Computed values

r2SCAN+rVV10 run on CuS₂F (C222₁, No. 20) finished: mean Bader basin volume (Cu) = 10.4 Å³, mean Bader basin volume (S) = 19.7 Å³, mean Bader basin volume (F) = 13.0 Å³
DFT (r2SCAN) run on Y₂Fe₃Ge₅ (Ibam, No. 72) finished: nearest neighbours (Fe–Ge) = 2.33 Å, nearest neighbours (Y–Ge) = 2.96 Å